formula & space group & method & remark & spin stiffness D [meV Å²] & exchange constant A [pJ/m] \\
\hline
Ba2MnRhO6 & Fm-3m & r²SCAN & - & 476 & 8.0 \\
Ti$_{2}$YBa$_{3}$O$_{9}$ & P-3m1 & r²SCAN & - & 651 & 1.2 \\
IrRhCrMo & Pmmm & r²SCAN & - & 1820 & 21 \\
Co$_{3}$Se$_{8}$ & R-3 & r²SCAN & - & 1150 & 2.3 \\
PtMgSbO$_{6}$ & P-31c & r²SCAN & - & 252 & 0.97 \\
SnRh$_{3}$ & I4/mmm & r²SCAN & - & 443 & 2.6 \\
MnLi$_{4}$I$_{6}$F & F-43m & r²SCAN & - & 417 & 1.7 \\
VMnAl2 & F-43m & r²SCAN & may be wrong, to judge by measurements & 14500 & 27 \\
Sc3Zn & Imma & r²SCAN & - & 318 & 1.1 \\
NiSe$_{4}$ & P2$_{1}$/c & r²SCAN & - & 668 & 1.2 \\
MnAg$_{4}$Cl$_{6}$F & F-43m & r²SCAN & - & 328 & 1.7 \\
Ru$_{5}$MoV$_{6}$ & Cmmm & r²SCAN & - & 2030 & 15 \\
CrPdO$_{4}$ & I4$_{1}$md & r²SCAN & - & 121 & 1.6 \\
RuLiO$_{4}$ & Cmcm & r²SCAN & - & 180 & 0.94 \\
Co$_{3}$Tb$_{2}$Si$_{5}$ & Ibam & r²SCAN & - & 573 & 0.98 \\
Ba2ZnRuO6 & Fm-3m & r²SCAN & - & 151 & 0.92 \\
AlVTi$_{2}$ & Cmcm & r²SCAN & - & 1080 & 13 \\
CaAg2IrF8 & P2/m & r²SCAN & - & 217 & 0.52 \\
Ti$_{2}$InBa$_{3}$O$_{9}$ & P-3m1 & r²SCAN & - & 718 & 1.4 \\
AlAuZr & Pnma & r²SCAN & - & 554 & 2.1 \\
HfSc$_{2}$Ba$_{3}$O$_{9}$ & P-3m1 & r²SCAN & - & 850 & 3.1 \\
six-layer hexagonal barium ruthenium trioxide & - & r²SCAN & - & 109 & 1.3 \\
FeHf$_{6}$Si$_{2}$ & P-62m & r²SCAN & - & 388 & 2.2 \\